Calculated properties

| Crystal | Symmetry | Case | Functional | Result |
|---|---|---|---|---|
| TaNb3AsN3 | Pmm2 | - | rev-vdW-DF2 | average DOS within approximately ±0.2 eV of the Fermi level 0.444 states/eV per atom |
| AlMo$_2$ | I4/mmm, #139 | - | HISS | average DOS within approximately ±0.2 eV of the Fermi level 0.582 states/eV per atom; average Fermi velocity 4.862 10⁵ m/s |
| SnZnZr$_6$ | Pm$\bar{3}$, #200 | - | DFT-r2SCAN | average DOS within approximately ±0.2 eV of the Fermi level 1.056 states/eV per atom |
| AlZr$_4$SiN$_2$ | P$\bar{6}$m2, #187 | - | DFT-PBEsol | average DOS within approximately ±0.2 eV of the Fermi level 0.392 states/eV per atom; Hill shear modulus 97.50 GPa; Hill Young's modulus E$_H$ 243.7 GPa; single-crystal elastic constant C11 270.2 GPa; single-crystal elastic constant C12 89.57 GPa; single-crystal elastic constant C13 118.5 GPa |
| Bi$_4$Sn$_2$CdBe | I$\bar{4}$, #82 | - | DFT-PBEsol | average DOS within approximately ±0.2 eV of the Fermi level 0.115 states/eV per atom |
| Ag$_4$ScY | C2/m, #12 | under biaxial strain of +1.5% in the (010) plane | DFT-r2SCAN | average DOS within approximately ±0.2 eV of the Fermi level 0.391 states/eV per atom; strain-induced change in total energy 3.099 meV atom⁻¹; direction-averaged in-plane stress σ$_{ip}$ (positive for tension) 1.665 GPa |
| PtLa | Cmcm, #63 | - | optB88-vdW | average DOS within approximately ±0.2 eV of the Fermi level 0.717 states/eV per atom; average Fermi velocity 5.447 10⁵ m/s |
| PtLaSi | I4$_1$md, #109 | (001) biaxial strain, ε$_∥$ = -1.5%, ε$_⊥$ = 0 | DFT-HSE06 | average DOS within approximately ±0.2 eV of the Fermi level 0.463 states/eV per atom; strain-induced change in total energy 7.675 meV atom⁻¹; direction-averaged in-plane stress σ$_{ip}$ (positive for tension) -3.877 GPa |
| Nb2WAl3 | R-3m | - | DFT-r2SCAN | average DOS within approximately ±0.2 eV of the Fermi level 0.578 states/eV per atom; ħω_p (directional average) 3.852 eV; in-plane Drude plasma frequency 3.641 eV; Drude plasma energy ħω_p along the c axis 4.244 eV; bulk resistivity × MFP, directional mean 14.28 10⁻¹⁶ Ω m²; product of resistivity and electron mean free path in the ab plane 15.55 10⁻¹⁶ Ω m² |
| PdPtFe$_2$ | P4/mmm, #123 | under biaxial strain of +0.8% in the (001) plane | BLYP+SOC | average DOS within approximately ±0.2 eV of the Fermi level 0.733 states/eV per atom; maximum atom-resolved spin moment 2.879 μB; largest orbital moment magnitude on any atom 0.099 μB |
| Lu2SiS | R-3m | - | BEEF-vdW | average DOS within approximately ±0.2 eV of the Fermi level 0.249 states/eV per atom; average Fermi velocity 4.780 10⁵ m/s |
| BiAg$_2$In | Pm, #6 | P = 8 GPa | HSE12s+SOC | average DOS within approximately ±0.2 eV of the Fermi level 0.308 states/eV per atom; average Fermi velocity 8.463 10⁵ m/s |
| IrGe$_2$ | I4/mcm, #140 | - | MS-PBEl | average DOS within approximately ±0.2 eV of the Fermi level 0.338 states/eV per atom; structural energy difference relative to the Fm$\bar{3}$m form 83.31 meV atom⁻¹ |
| InZnY$_2$ | Fm$\bar{3}$m, #225 | (110) biaxial strain, ε$_∥$ = +1.5%, ε$_⊥$ = 0 | DFT (LDA) | average DOS within approximately ±0.2 eV of the Fermi level 0.780 states/eV per atom; average Fermi velocity 3.109 10⁵ m/s |
| Sn5Ge2Si3 | R3m | - | DFT-PBEsol | average DOS within approximately ±0.2 eV of the Fermi level 0.190 states/eV per atom |
| Au$_2$VNb$_2$ | I4/mmm, #139 | - | r2SCAN-L | average DOS within approximately ±0.2 eV of the Fermi level 0.797 states/eV per atom |
| GaInAsSb | P4mm, #99 | - | DFT-r2SCAN | average DOS within approximately ±0.2 eV of the Fermi level 0.342 states/eV per atom; average Fermi velocity 8.461 10⁵ m/s; ħω_p (directional average) 5.406 eV; in-plane Drude plasma frequency 6.460 eV; Drude plasma energy ħω_p along the c axis 2.052 eV; bulk resistivity × MFP, directional mean 16.43 10⁻¹⁶ Ω m² |
| TaZrN$_2$ | P$\bar{3}$m1, #164 | - | LDA+SOC | average DOS within approximately ±0.2 eV of the Fermi level 0.413 states/eV per atom; average Fermi velocity 4.840 10⁵ m/s |
| Ba$_2$SiAl | R3m, #160 | - | DFT-PBEsol | average DOS within approximately ±0.2 eV of the Fermi level 0.958 states/eV per atom; average Fermi velocity 3.497 10⁵ m/s; Hill shear modulus 10.77 GPa; Hill Young's modulus E$_H$ 27.94 GPa; single-crystal elastic constant C11 69.24 GPa; single-crystal elastic constant C12 20.47 GPa |
| MoGeSi | F222, #22 | keeping the TiGeSi lattice | TM | average DOS within approximately ±0.2 eV of the Fermi level 0.172 states/eV per atom |
| Ca2PdAu | Fm-3m | +1% biaxial strain in the (110) plane, other dimensions held | DFT-r2SCAN | average DOS within approximately ±0.2 eV of the Fermi level 0.457 states/eV per atom; average Fermi velocity 7.047 10⁵ m/s; strain-induced change in total energy 1.855 meV atom⁻¹; direction-averaged in-plane stress σ$_{ip}$ (positive for tension) 1.242 GPa |
| Ni$_2$ZrCd | P4/mmm, #123 | - | DFT-HSE06 | average DOS within approximately ±0.2 eV of the Fermi level 0.540 states/eV per atom; average Fermi velocity 5.108 10⁵ m/s; Hill shear modulus 41.08 GPa; Hill Young's modulus E$_H$ 109.6 GPa; single-crystal elastic constant C11 157.6 GPa; single-crystal elastic constant C12 114.3 GPa |
| TiAuCuZn | F-43m | - | rMS-RPBEl | average DOS within approximately ±0.2 eV of the Fermi level 0.455 states/eV per atom; average Fermi velocity 4.154 10⁵ m/s |
| AlTiAu$_2$ | P4/mmm, #123 | - | MS1 | average DOS within approximately ±0.2 eV of the Fermi level 0.468 states/eV per atom; DOS spin polarization near E$_F$ 15.62 %; maximum atom-resolved spin moment 0.809 μB |
| ZnTiSc | P4/nmm, #129 | - | DFT-PBEsol | average DOS within approximately ±0.2 eV of the Fermi level 0.922 states/eV per atom; Hill shear modulus 46.59 GPa; Hill Young's modulus E$_H$ 119.4 GPa; single-crystal elastic constant C11 130.8 GPa; single-crystal elastic constant C12 58.15 GPa; single-crystal elastic constant C13 80.02 GPa |
| Bi$_2$AlIn | R3m, #160 | - | HLE17 | average DOS within approximately ±0.2 eV of the Fermi level 0.043 states/eV per atom |
| NbHfZrN$_3$ | P3m1, #156 | under biaxial strain of -0.75% in the (0001) plane | r2SCAN+SOC | average DOS within approximately ±0.2 eV of the Fermi level 0.333 states/eV per atom; strain-induced change in total energy 1.900 meV atom⁻¹; direction-averaged in-plane stress σ$_{ip}$ (positive for tension) -3.484 GPa |
| ZnPdTi$_2$ | I4/mmm, #139 | - | WC | average DOS within approximately ±0.2 eV of the Fermi level 1.091 states/eV per atom; average Fermi velocity 3.813 10⁵ m/s |
| Sc2Ag4Cu2B | I4/mmm | on the lattice of Sc2Rh4Cu2B | DFT-PBEsol | average DOS within approximately ±0.2 eV of the Fermi level 0.666 states/eV per atom |
| Al$_6$CuTi | P4/mmm, #123 | - | optB88-vdW | average DOS within approximately ±0.2 eV of the Fermi level 0.535 states/eV per atom |
| InHfTaC | P$\bar{3}$m1, #164 | - | DFT (LDA) | average DOS within approximately ±0.2 eV of the Fermi level 0.259 states/eV per atom |
| MoW$_2$ | P4/mmm, #123 | - | DFT-PBEsol | average DOS within approximately ±0.2 eV of the Fermi level 0.512 states/eV per atom; ħω_p (directional average) 7.735 eV; in-plane Drude plasma frequency 7.701 eV; Drude plasma energy ħω_p along the c axis 7.804 eV; bulk resistivity × MFP, directional mean 7.214 10⁻¹⁶ Ω m²; product of resistivity and electron mean free path in the ab plane 7.368 10⁻¹⁶ Ω m² |